DFT results

aluminium nitride (AlN) (P63mc), periodically ordered alloy containing 1 Si_Al per 8 Al lattice sites, wurtzite structure, neutral Al7SiN8 cell of symmetry P3m1, in shear on (10-10) along [-12-10], other stresses relaxed by DFT (r2SCAN) → volume change (at 1.4% shear strain) 0.0 %, volume change (at 3.5% shear strain) 0.0 %, volume change (at 7% shear strain) 0.0 %, volume change (at 10.5% shear strain) -0.1 %, volume change (at 14% shear strain) -0.3 %, volume change (at 17.5% shear strain) -0.6 %